Relaxed structures from a DFT study of interstitial C near the interface of SiO2 on 4H-SiC(1-100)

They can include metastable forms and reference structures, such as a clean host or a free molecule. Learned potentials proposed many of the starting structures, and made any amorphous part.

A periodic cell (C81H4O69Si112, net moment 2 μB), relaxed in r2SCAN:
266
Lattice="12.3112 0 0 0 10.0772 0 -0.1149 0.7693 25.09" pbc="T T T"
C 9.228 4.704 0.078
C 4.629 7.169 0.137
Si 4.548 5.25 0.154
C 7.73 7.089 0.192
C 1.525 7.165 0.234
H 3.065 10.019 0.177
Si 1.519 5.27 0.313
C 10.78 7.062 0.331
C 6.143 4.556 0.99
Si 6.138 2.672 1.129
Si 3.055 2.763 1.121
C 12.287 4.522 1.128
Si 3.086 7.748 1.123
Si 6.165 7.765 1.064
Si 0 2.635 1.159
C 3.068 4.655 1.184
Si 9.229 7.686 1.209
Si 0.004 7.758 1.165
C 3.071 9.618 1.2
C 6.182 9.637 1.163
C 9.218 9.596 1.201
C 12.272 9.624 1.193
Si 9.224 2.554 1.348
C 9.214 4.368 1.454
Si 1.527 0.185 2.045
Si 4.618 0.195 2.026
C 1.552 2.079 2.032
C 4.584 2.093 2.003
Si 7.678 0.136 2.108
Si 10.764 0.13 2.116
C 7.632 2.023 2.113
C 10.807 2.011 2.125
Si 6.165 5.201 2.849
Si 3.074 5.233 2.945
Si 12.279 5.185 2.925
C -0.012 7.086 2.927
C 3.079 7.122 2.914
C 6.172 7.1 2.856
C 9.229 7.083 2.978
Si 9.225 5.204 3.054
Si 1.537 2.694 3.819
Si 4.599 2.697 3.8
C 1.525 4.584 3.826
C 4.625 4.587 3.791
Si 1.533 7.728 3.817
Si 4.625 7.734 3.786
Si 7.682 7.713 3.83
C 1.524 9.618 3.823
C 4.619 9.625 3.808
Si 7.667 2.681 3.861
Si 10.779 2.676 3.872
C 7.656 4.57 3.851
C 10.779 4.565 3.882
Si 10.774 7.71 3.852
C 7.688 9.595 3.867
C 10.764 9.591 3.876
Si -0.002 0.165 4.736
Si 3.071 0.17 4.702
Si 6.142 0.168 4.721
Si 9.226 0.158 4.747
C 0.007 2.061 4.735
C 3.069 2.068 4.702
C 6.127 2.061 4.713
C 9.224 2.057 4.737
Si 1.523 5.211 5.612
Si 4.615 5.212 5.58
Si 7.668 5.207 5.622
Si 10.774 5.205 5.64
C 1.529 7.106 5.605
C 4.618 7.109 5.576
C 7.684 7.098 5.608
C 10.77 7.096 5.627
Si -0.008 2.692 6.505
Si 3.063 2.692 6.477
Si 6.138 2.689 6.478
Si 9.228 2.69 6.511
C -0.009 4.58 6.526
C 3.073 4.583 6.49
C 6.13 4.576 6.489
C 9.224 4.579 6.506
Si -0.009 7.728 6.513
Si 3.076 7.728 6.484
Si 6.15 7.731 6.485
Si 9.227 7.726 6.504
C -0.008 9.615 6.51
C 3.066 9.617 6.483
C 6.148 9.617 6.493
C 9.231 9.615 6.517
C 4.603 2.064 7.343
C 1.523 2.066 7.374
C 7.68 2.067 7.37
C 10.771 2.075 7.412
Si 1.529 10.249 7.385
Si 4.606 10.247 7.365
Si 7.688 10.25 7.384
Si 10.77 10.252 7.406
Si -0.025 5.215 8.302
Si 3.072 5.212 8.285
Si 6.134 5.213 8.253
Si 9.225 5.216 8.284
C -0.019 7.108 8.301
C 3.078 7.107 8.274
C 6.159 7.105 8.257
C 9.227 7.109 8.282
Si 1.508 2.688 9.142
Si 4.608 2.695 9.095
Si 7.679 2.698 9.138
C 7.67 4.585 9.117
C 4.612 9.606 9.132
Si 10.769 2.704 9.201
C 1.513 4.578 9.164
C 4.621 4.584 9.182
C 10.746 4.596 9.228
Si 1.532 7.734 9.163
Si 4.636 7.722 9.152
Si 7.69 7.738 9.164
Si 10.748 7.739 9.196
C 1.52 9.62 9.165
C 7.695 9.624 9.157
C 10.772 9.628 9.185
C 3.07 2.039 9.931
C 6.124 2.062 9.976
C 9.212 2.073 10.037
Si 3.078 10.219 10.019
Si 6.143 10.255 10.007
C 0.003 2.09 10.12
Si -0.008 10.263 10.089
Si 9.231 10.266 10.057
Si 1.503 5.229 10.929
Si 7.66 5.228 10.863
C 1.535 7.12 10.943
C 4.677 7.107 10.939
C 7.694 7.127 10.949
Si 4.66 5.213 10.995
Si 10.733 5.252 11.035
C 10.727 7.144 11.006
Si 3.053 2.695 11.627
Si 6.081 2.671 11.73
Si 9.223 2.683 11.81
C 3.05 4.582 11.761
C 9.134 4.559 11.795
Si 3.125 7.692 11.788
Si -0.014 7.759 11.819
Si 6.186 7.795 11.84
C 3.089 9.563 11.802
C 6.15 9.669 11.775
C 9.233 9.689 11.846
Si 0.001 2.751 11.937
C 6.218 4.545 11.875
C -0.027 4.645 11.936
Si 9.19 7.812 11.887
C -0.008 9.622 11.881
C 4.53 2.084 12.61
C 7.617 2.113 12.648
C 1.626 2.047 12.657
C 10.751 2.085 12.724
Si 1.577 10.221 12.681
Si 4.604 10.27 12.667
Si 7.662 10.325 12.684
Si 10.775 10.29 12.791
O 8.705 4.939 13.168
O 3.296 6.922 13.244
O -0.053 7.102 13.323
Si 7.161 4.445 13.545
Si 3.003 5.331 13.466
O 6.391 7.485 13.468
O 8.985 7.557 13.519
Si 0.097 5.502 13.619
H 10.684 2.47 13.752
O 7.318 2.831 13.903
O 2.135 2.51 13.963
Si 3.778 2.77 14.142
H 4.634 9.811 14.071
O 1.575 5.242 14.209
O 1.708 9.709 14.206
O 7.62 9.715 14.198
O 4.017 4.399 14.34
Si 7.663 8.085 14.341
O 10.833 9.831 14.362
O 11.384 5.073 14.787
O 6.649 5.121 14.888
O 4.21 2.09 15.517
O 2.79 7.768 15.735
Si 1.75 9.018 15.656
O 7.645 7.811 15.933
Si 11.186 9.431 15.894
O 0.232 8.537 15.978
Si 11.311 4.707 16.36
Si 6.094 5.189 16.404
O 10.975 3.127 16.484
O 5.059 6.44 16.468
O 9.947 8.7 16.589
O 2.269 10.152 16.703
O 11.502 0.645 16.795
Si 3.965 7.553 16.843
Si 4.179 2.868 16.939
O 5.465 3.818 16.99
O 10.097 5.519 17.03
O 2.929 3.885 17.095
O 0.422 4.958 17.134
O 4.59 9.054 17.133
Si 8.498 8.387 17.226
O 7.394 5.312 17.308
Si 11.669 2.058 17.482
O 0.908 2.452 17.717
Si 3.54 10.191 17.717
Si 1.505 3.956 17.837
O 7.762 9.69 17.908
O 4.139 1.604 17.96
Si 8.799 5.59 17.997
O 3.19 7.124 18.208
O 8.681 7.195 18.342
O 11.007 2.15 18.946
O 8.953 4.419 19.123
O 3.046 9.637 19.16
O 1.768 4.361 19.378
Si 7.985 10.281 19.437
Si 3.232 8.065 19.532
O 9.549 9.837 19.598
O 7.875 1.864 19.7
O 4.723 7.892 20.109
Si 8.543 3.31 20.266
O 11.611 8.168 20.396
O 6.928 9.448 20.397
O 2 7.632 20.451
Si 11.233 2.183 20.55
Si 10.596 9.405 20.749
Si 1.173 4.347 20.881
O 0.162 3.093 21.029
O 6.931 6.794 20.956
Si 6.059 8.167 20.961
O 11.469 0.663 21.073
O 9.854 2.833 21.099
O 0.351 5.742 21.087
Si 0.547 7.354 21.09
O 7.708 4.26 21.327
O 2.419 4.126 21.933
O 9.555 9.022 21.918
Si 7.654 5.759 21.98
O 9.096 6.476 22.353
O 5.507 8.334 22.472
O 0.602 7.901 22.598
Si 9.274 7.947 23.059
O 2.959 8.942 23.096
O 6.868 5.707 23.408
Si 2.754 4.475 23.479
Si 1.433 8.783 23.645
Si 4.504 8.903 23.587
O 4.093 5.392 23.741
H 11.409 5.862 23.701
O 0.802 10.3 23.692
O 4.999 10.467 23.731
O 7.677 0.905 23.863
O 10.518 0.869 23.896
O 1.49 5.403 23.905
O 7.929 8.346 23.913
O 10.557 8.232 24.019
Si 12.007 1.027 24.567
Si 6.199 1.094 24.555
Si 9.096 1.163 24.627
O 2.875 3.233 24.563
O 5.989 2.705 24.743
O -0.075 2.646 24.767
O 9.109 2.774 24.906
Si 7.38 6.002 24.936
Si 10.865 5.997 25.059

A periodic cell (C81H4O69Si112, charge -2), relaxed in r2SCAN:
266
Lattice="12.3112 0 0 0 10.0772 0 -0.1149 0.7693 25.09" pbc="T T T"
C 9.408 4.406 0.032
Si 7.7 5.086 0.077
Si 4.58 5.223 0.147
C 4.637 7.149 0.144
C 7.785 6.997 0.224
C 1.524 7.172 0.244
H 3.068 10.013 0.176
Si 1.52 5.275 0.32
C 10.787 7.029 0.37
C 6.092 4.519 0.998
Si 6.125 2.654 1.12
Si 12.288 2.657 1.139
Si 3.049 2.765 1.125
Si 9.181 2.803 1.105
Si 3.094 7.741 1.121
Si 6.207 7.714 1.058
C 0.016 4.535 1.152
C 3.071 4.657 1.175
Si 9.243 7.649 1.246
Si 12.301 7.767 1.172
C 3.067 9.611 1.199
C 6.185 9.6 1.158
C 9.212 9.556 1.203
C 12.258 9.642 1.195
C 8.925 4.577 1.505
Si 1.518 0.194 2.031
Si 4.623 0.18 2.014
C 1.538 2.084 2.021
C 4.566 2.074 2.001
C 10.741 2.105 2.033
Si 7.684 0.169 2.076
Si 10.724 0.199 2.074
C 7.637 2.044 2.051
Si 6.188 5.183 2.833
Si 3.08 5.236 2.935
Si 12.278 5.205 2.922
C -0.011 7.11 2.941
C 3.082 7.127 2.918
C 6.18 7.093 2.866
Si 9.219 5.26 3.049
C 9.238 7.143 3.046
Si 1.528 2.711 3.8
Si 4.599 2.704 3.783
Si 7.682 2.713 3.788
Si 10.747 2.725 3.797
C 1.531 4.601 3.829
C 4.623 4.593 3.795
Si 1.534 7.743 3.809
Si 4.637 7.735 3.775
Si 7.685 7.744 3.832
C 1.523 9.633 3.821
C 4.619 9.627 3.808
C 7.655 4.594 3.885
C 10.785 4.605 3.888
Si 10.774 7.761 3.854
C 7.681 9.627 3.859
C 10.766 9.647 3.856
Si -0.009 0.202 4.71
Si 3.071 0.182 4.686
Si 6.145 0.194 4.699
Si 9.222 0.194 4.72
C -0.013 2.093 4.705
C 3.063 2.08 4.696
C 6.134 2.082 4.694
C 9.221 2.087 4.713
Si 1.524 5.225 5.602
Si 4.615 5.22 5.568
Si 7.661 5.223 5.616
Si 10.776 5.232 5.624
C 1.53 7.123 5.609
C 4.618 7.119 5.58
C 7.68 7.12 5.622
C 10.775 7.128 5.637
Si 6.14 2.707 6.449
Si -0.017 2.715 6.472
Si 3.06 2.707 6.459
Si 9.226 2.716 6.476
C -0.009 4.602 6.529
C 3.071 4.597 6.495
C 6.124 4.592 6.499
C 9.227 4.605 6.508
Si 3.078 7.741 6.473
Si 6.149 7.748 6.478
Si 9.225 7.75 6.492
Si -0.008 7.751 6.504
C -0.009 9.639 6.501
C 3.065 9.632 6.481
C 6.145 9.636 6.488
C 9.23 9.639 6.507
C 4.603 2.08 7.334
Si 4.605 10.264 7.349
C 1.515 2.084 7.362
C 7.681 2.086 7.358
C 10.767 2.096 7.4
Si 1.526 10.268 7.368
Si 7.687 10.27 7.364
Si 10.768 10.274 7.387
Si 6.13 5.228 8.245
Si -0.025 5.232 8.291
Si 3.07 5.225 8.276
Si 9.225 5.234 8.27
C -0.017 7.126 8.303
C 3.076 7.121 8.277
C 6.155 7.122 8.261
C 9.227 7.129 8.284
Si 1.504 2.703 9.124
Si 4.607 2.709 9.078
Si 7.678 2.714 9.118
C 7.669 4.602 9.114
Si 4.634 7.737 9.145
C 4.609 9.621 9.129
Si 10.766 2.721 9.181
C 1.51 4.593 9.167
C 4.618 4.598 9.186
C 10.745 4.613 9.228
Si 1.531 7.749 9.156
Si 7.689 7.754 9.153
Si 10.747 7.755 9.185
C 1.518 9.636 9.161
C 7.694 9.64 9.151
C 10.771 9.645 9.179
C 3.067 2.053 9.923
C 6.123 2.077 9.968
C 9.21 2.087 10.029
Si 3.075 10.233 10.008
Si 6.142 10.27 9.994
Si 9.23 10.281 10.043
C 0 2.104 10.114
Si -0.01 10.277 10.079
Si 1.5 5.241 10.924
Si 7.66 5.241 10.853
C 1.533 7.132 10.945
C 4.675 7.119 10.941
C 7.693 7.14 10.948
Si 4.657 5.225 10.987
Si 10.731 5.264 11.025
C 10.726 7.157 11.005
Si 3.049 2.707 11.615
Si 6.08 2.683 11.715
Si 9.221 2.695 11.796
C 3.046 4.594 11.762
C 9.132 4.571 11.791
Si 3.122 7.703 11.783
Si -0.017 7.768 11.817
Si 6.185 7.807 11.834
C 3.086 9.575 11.801
C 6.149 9.682 11.77
C 9.232 9.701 11.841
Si -0.003 2.761 11.924
C 6.217 4.556 11.872
C -0.032 4.656 11.939
Si 9.188 7.823 11.879
C -0.009 9.632 11.883
C 4.528 2.097 12.602
C 7.615 2.124 12.639
C 1.622 2.057 12.65
C 10.747 2.095 12.72
Si 1.576 10.231 12.679
Si 4.603 10.283 12.656
Si 7.661 10.335 12.674
Si 10.772 10.299 12.786
O 8.706 4.948 13.169
O 3.292 6.932 13.244
O -0.06 7.11 13.325
Si 7.159 4.453 13.533
Si 2.997 5.341 13.461
O 6.391 7.501 13.469
O 8.985 7.571 13.517
Si 0.091 5.51 13.622
H 10.68 2.482 13.745
O 7.319 2.839 13.898
O 2.13 2.523 13.958
Si 3.773 2.78 14.132
H 4.635 9.828 14.064
O 1.571 5.254 14.211
O 1.714 9.729 14.214
O 7.621 9.729 14.194
O 4.008 4.408 14.343
Si 7.664 8.098 14.338
O 10.827 9.835 14.362
O 11.388 5.085 14.807
O 6.644 5.122 14.88
O 4.199 2.09 15.506
O 2.793 7.766 15.728
Si 1.754 9.018 15.655
O 7.649 7.819 15.932
Si 11.185 9.422 15.89
O 0.234 8.531 15.964
Si 11.314 4.693 16.375
Si 6.096 5.181 16.396
O 10.991 3.109 16.48
O 5.06 6.431 16.463
O 9.954 8.681 16.592
O 2.271 10.13 16.727
O 11.508 0.631 16.793
Si 3.967 7.546 16.839
Si 4.177 2.857 16.933
O 5.464 3.808 16.978
O 2.93 3.873 17.103
O 0.426 4.942 17.149
O 10.097 5.479 17.069
O 4.601 9.046 17.116
Si 8.503 8.371 17.239
O 7.398 5.299 17.295
Si 11.674 2.041 17.491
O 0.915 2.435 17.718
Si 3.555 10.17 17.729
Si 1.508 3.939 17.856
O 7.776 9.67 17.93
O 4.147 1.59 17.95
Si 8.788 5.557 18.028
O 3.193 7.121 18.2
O 8.678 7.169 18.344
O 11.014 2.124 18.949
O 8.906 4.379 19.144
O 3.1 9.613 19.178
O 1.778 4.337 19.391
Si 7.991 10.233 19.482
Si 3.266 8.032 19.551
O 9.556 9.798 19.625
O 7.867 1.816 19.744
O 4.761 7.819 20.094
Si 8.521 3.278 20.321
O 11.638 8.148 20.376
O 6.944 9.365 20.411
O 2.02 7.607 20.451
Si 11.235 2.151 20.562
Si 10.604 9.358 20.784
Si 1.179 4.328 20.902
O 0.167 3.07 21.016
Si 6.074 8.085 21.007
O 9.861 2.804 21.102
O 0.365 5.728 21.081
O 6.919 6.706 21.057
Si 0.562 7.341 21.102
O 11.473 10.709 21.074
O 7.698 4.202 21.385
O 2.421 4.106 21.942
O 9.579 8.938 21.938
Si 7.66 5.688 22.125
O 9.131 6.412 22.343
O 5.471 8.315 22.473
O 0.601 7.915 22.589
Si 9.284 7.862 23.101
O 2.948 8.918 23.099
Si 2.768 4.475 23.493
O 6.948 5.631 23.561
Si 4.49 8.881 23.611
O 4.111 5.38 23.719
Si 1.425 8.783 23.664
O 0.799 10.301 23.692
O 4.966 10.447 23.733
O 7.637 0.764 23.833
H 11.544 5.969 23.763
O 10.513 0.817 23.888
O 1.515 5.416 23.901
O 7.925 8.247 23.92
O 10.549 8.219 24.058
Si 11.989 1.027 24.566
Si 6.189 1.052 24.552
Si 9.06 1.054 24.614
O 2.873 3.228 24.564
O -0.078 2.647 24.746
O 5.96 2.658 24.735
O 8.984 2.623 24.843
Si 10.882 5.958 25.081

A periodic cell (C81H4O69Si112, charge -1, net moment 1 μB), relaxed in r2SCAN:
266
Lattice="12.3112 0 0 0 10.0772 0 -0.1149 0.7693 25.09" pbc="T T T"
Si 10.887 5.125 0.037
C 4.631 7.157 0.148
C 9.215 4.394 0.169
Si 4.558 5.24 0.162
C 7.755 7.013 0.222
C 1.516 7.15 0.242
H 3.061 10.008 0.173
Si 1.498 5.257 0.319
C 10.762 6.983 0.364
C 6.135 4.542 1.004
Si 12.301 2.619 1.143
Si 6.141 2.657 1.113
Si 9.221 2.709 1.131
Si 3.051 2.756 1.122
C 12.289 4.505 1.147
Si 3.082 7.739 1.124
Si 6.185 7.741 1.064
C 3.062 4.65 1.183
Si 12.293 7.731 1.172
C 9.213 9.541 1.202
C 3.067 9.608 1.196
C 6.185 9.62 1.157
C 12.261 9.603 1.189
Si 9.229 7.641 1.25
C 9.194 4.476 1.636
Si 1.518 0.175 2.034
Si 4.62 0.186 2.015
C 10.772 2.048 2.05
C 1.548 2.068 2.022
C 4.581 2.084 1.993
C 7.658 2.062 2.041
Si 7.691 0.168 2.075
Si 10.742 0.159 2.082
Si 3.071 5.236 2.942
Si 6.172 5.207 2.854
Si 12.27 5.191 2.933
C 3.077 7.126 2.918
C 6.176 7.109 2.866
C 12.295 7.095 2.943
Si 9.22 5.289 3.146
C 9.23 7.149 3.052
Si 1.53 2.703 3.804
Si 4.601 2.706 3.785
Si 7.687 2.714 3.798
Si 10.753 2.71 3.807
C 1.526 4.593 3.829
C 4.621 4.596 3.792
Si 1.53 7.737 3.816
Si 4.627 7.743 3.782
Si 7.676 7.758 3.844
C 1.521 9.627 3.822
C 4.617 9.633 3.806
C 7.641 4.601 3.889
C 10.788 4.597 3.917
Si 10.779 7.756 3.868
C 7.68 9.638 3.856
C 10.767 9.634 3.864
Si -0.006 0.196 4.72
Si 3.069 0.182 4.691
Si 6.142 0.199 4.705
Si 9.224 0.193 4.728
C -0.009 2.088 4.711
C 3.067 2.079 4.694
C 6.137 2.087 4.689
C 9.222 2.087 4.715
Si 1.522 5.224 5.609
Si 4.612 5.224 5.576
Si 7.655 5.231 5.635
C 1.529 7.12 5.61
C 4.616 7.123 5.579
C 7.678 7.126 5.623
C 10.774 7.124 5.644
Si 10.783 5.23 5.653
Si -0.014 2.711 6.482
Si 3.062 2.707 6.464
Si 6.141 2.708 6.455
Si 9.227 2.716 6.486
C -0.005 4.599 6.538
C 3.072 4.598 6.493
C 6.121 4.595 6.501
C 9.223 4.606 6.514
Si 3.076 7.743 6.479
Si -0.007 7.75 6.514
Si 6.145 7.753 6.485
Si 9.225 7.752 6.503
C -0.009 9.638 6.505
C 3.065 9.632 6.481
C 6.145 9.64 6.487
C 9.23 9.641 6.509
C 4.604 2.082 7.333
C 1.518 2.084 7.364
C 7.681 2.088 7.359
C 10.768 2.096 7.402
Si 1.527 10.268 7.375
Si 4.604 10.265 7.355
Si 7.687 10.272 7.371
Si 10.768 10.275 7.394
Si -0.023 5.232 8.303
Si 3.071 5.227 8.282
Si 6.129 5.231 8.254
Si 9.223 5.236 8.281
C -0.017 7.126 8.306
C 3.077 7.123 8.276
C 6.155 7.124 8.261
C 9.226 7.13 8.286
Si 1.506 2.704 9.13
Si 4.608 2.711 9.083
Si 7.678 2.716 9.125
C 7.668 4.604 9.118
Si 4.634 7.74 9.15
C 4.61 9.624 9.129
Si 10.767 2.722 9.188
C 1.513 4.594 9.169
C 4.618 4.6 9.186
C 10.745 4.614 9.23
Si 1.532 7.751 9.162
Si 7.689 7.757 9.16
Si 10.748 7.757 9.192
C 1.519 9.637 9.162
C 7.694 9.643 9.152
C 10.771 9.647 9.181
C 3.069 2.055 9.925
C 6.124 2.079 9.969
C 9.21 2.09 10.031
Si 3.076 10.235 10.012
Si 6.142 10.272 9.999
Si 9.23 10.283 10.048
C 0.002 2.106 10.114
Si -0.008 10.279 10.082
Si 1.503 5.244 10.929
Si 7.66 5.244 10.86
C 1.535 7.135 10.946
C 4.675 7.122 10.941
C 7.693 7.143 10.949
Si 4.658 5.228 10.993
Si 10.733 5.267 11.031
C 10.727 7.16 11.007
Si 3.051 2.709 11.619
Si 6.081 2.686 11.72
Si 9.222 2.698 11.801
C 3.048 4.596 11.764
C 9.134 4.574 11.794
Si 3.124 7.706 11.787
Si -0.015 7.772 11.819
Si 6.185 7.81 11.837
C 3.088 9.578 11.801
C 6.15 9.685 11.771
C 9.233 9.704 11.842
Si -0.001 2.764 11.929
C 6.218 4.559 11.874
C -0.028 4.659 11.938
Si 9.189 7.826 11.882
C -0.008 9.635 11.882
C 4.529 2.099 12.604
C 7.617 2.127 12.642
C 1.625 2.06 12.653
C 10.749 2.098 12.72
Si 1.577 10.234 12.68
Si 4.604 10.286 12.66
Si 7.662 10.338 12.678
Si 10.774 10.302 12.786
O 8.706 4.951 13.17
O 3.295 6.936 13.246
O -0.057 7.113 13.325
Si 7.161 4.456 13.539
Si 3.002 5.345 13.465
O 6.391 7.502 13.469
O 8.986 7.572 13.517
Si 0.096 5.513 13.62
H 10.682 2.485 13.747
O 7.319 2.842 13.899
O 2.133 2.525 13.959
Si 3.776 2.783 14.136
H 4.636 9.829 14.066
O 1.575 5.257 14.212
O 1.713 9.726 14.21
O 7.621 9.729 14.195
O 4.014 4.411 14.343
Si 7.664 8.099 14.338
O 10.83 9.836 14.358
O 11.39 5.08 14.795
O 6.649 5.128 14.884
O 4.206 2.095 15.509
O 2.794 7.772 15.734
Si 1.755 9.022 15.655
O 7.65 7.819 15.931
Si 11.189 9.429 15.887
O 0.235 8.536 15.967
Si 11.316 4.704 16.366
Si 6.096 5.189 16.4
O 10.982 3.123 16.487
O 5.064 6.442 16.466
O 9.955 8.695 16.591
O 2.271 10.144 16.717
O 11.511 0.643 16.784
Si 3.97 7.554 16.842
Si 4.179 2.866 16.934
O 5.466 3.817 16.984
O 10.1 5.507 17.042
O 2.931 3.883 17.095
O 0.427 4.954 17.143
O 4.598 9.056 17.125
Si 8.505 8.38 17.23
O 7.398 5.308 17.302
Si 11.675 2.05 17.484
O 0.913 2.447 17.716
Si 3.549 10.184 17.724
Si 1.509 3.95 17.845
O 7.773 9.679 17.919
O 4.144 1.602 17.954
Si 8.799 5.576 18.006
O 3.202 7.126 18.208
O 8.684 7.183 18.341
O 11.014 2.123 18.946
O 8.942 4.396 19.122
O 3.076 9.628 19.171
O 1.781 4.346 19.383
Si 3.251 8.052 19.545
Si 7.99 10.255 19.459
O 9.55 9.812 19.623
O 7.875 1.839 19.71
O 4.739 7.861 20.119
Si 8.54 3.289 20.277
O 2.009 7.617 20.447
O 11.63 8.154 20.381
O 6.934 9.413 20.406
Si 11.237 2.16 20.554
Si 10.604 9.373 20.771
Si 1.179 4.333 20.888
O 0.171 3.073 21.017
O 6.938 6.759 20.994
Si 6.07 8.132 20.99
O 9.861 2.817 21.093
O 0.355 5.727 21.073
Si 0.555 7.339 21.092
O 11.469 10.718 21.078
O 7.699 4.227 21.331
O 2.421 4.121 21.937
O 9.58 8.948 21.933
Si 7.664 5.716 22.022
O 9.123 6.412 22.354
O 5.51 8.318 22.488
O 0.6 7.886 22.594
Si 9.304 7.872 23.085
O 2.957 8.895 23.094
Si 2.752 4.476 23.49
O 6.908 5.657 23.454
Si 4.498 8.882 23.603
O 4.093 5.39 23.741
Si 1.431 8.759 23.655
O 0.818 10.281 23.69
O 4.969 10.451 23.734
O 7.647 0.779 23.84
H 11.321 5.764 23.762
O 10.529 0.749 23.879
O 1.48 5.396 23.904
O 7.963 8.267 23.936
O 10.579 8.158 24.046
Si 6.194 1.062 24.546
Si 9.086 1.024 24.603
Si 12 0.992 24.56
O 2.873 3.229 24.561
O -0.079 2.613 24.749
O 5.986 2.675 24.724
O 9.094 2.599 24.829
Si 7.458 5.91 24.999
